First-principles data

We ran transition-state theory on r2SCAN+rVV10 (no better than guessing on published processes) on the initial uptake of MoCl5 after the inhibitor pentanenitrile (100 Pa; a layer with a one-molecule gap in each cell wherever it stays) on bare Mo(110) versus amorphous SiO2 with 4.1 OH per nm² (precursor at 10 Pa) (remark: this method missed its lab check on sticking probabilities; first steps on ideal surfaces, not a film's selectivity; one patch of a glass that a learned potential made; the slab has a lower form; this approach missed its lab check on selectivity; uptake on Mo(110) may be too high; uptake on SiO2 may be too low) and found that its base-10 logarithm of the uptake rate on Mo(110) relative to SiO2 at 250 °C is 1.0, its base-10 logarithm of the uptake rate on Mo(110) relative to SiO2 at 400 °C is 1.8 and its base-10 logarithm of the uptake rate on Mo(110) relative to SiO2 at 550 °C is 2.2.